Task: estimate the DD-PBE0 on r2SCAN geometries result for an excess Mg atom in non-crystalline Zr2Al2O7 (q = +2, mean over supercells) (remark: not checked against measurements; a learned potential made the glass).
Answer: overall barrier to travel 10 Å from the most stable position 2.63 eV